GFN1-xTB (tight binding) gives a sheet of Mo2SSe3 (+0.8% biaxial strain in its plane) a reciprocal of the direction-averaged inverse hole effective mass of 1.729 mₑ, a strain energy per atom of 1.239 meV atom⁻¹ and an average in-plane stress (tensile positive) of 0.759 N/m. PBE predicts that Al3GaInAs5 (space group R3m) (biaxially strained by +1.5% in the (0001) plane, cell otherwise fixed) (remark: doubtful: the gap is so narrow that the bands may be inverted) has a reciprocal of the direction-averaged inverse hole effective mass of 0.092 mₑ. PBE+D3(BJ) predicts that Al2Ga2InAs5 (space group I-4m2) (biaxially strained by +3% in the (001) plane, cell otherwise fixed) (remark: doubtful: the gap is so narrow that the bands may be inverted) has a reciprocal of the direction-averaged inverse hole effective mass of 0.062 mₑ. WC gives La2Ti2O7 (space group Cmc21) (-1.2% uniaxial strain along [010]) (remark: doubtful) a reciprocal of the direction-averaged inverse hole effective mass of 3.193 mₑ. r²SCAN gives GaInSc2O6 (space group Cm) (uniaxially strained by -0.75% along [010]) (remark: doubtful) a reciprocal of the direction-averaged inverse hole effective mass of 2.591 mₑ. SCAN gives Sr2TiZrO6 (space group P4/mmm) (remark: doubtful) a reciprocal of the direction-averaged inverse hole effective mass of 1.291 mₑ. PBE predicts that CHfSiO6 (space group P1) (+2% biaxial strain in the (100) plane) has a reciprocal of the direction-averaged inverse hole effective mass of 2.574 mₑ. PBEsol gives LaLuAl2O6 (space group P-3m1) (at 3 GPa) a reciprocal of the direction-averaged inverse hole effective mass of 1.965 mₑ.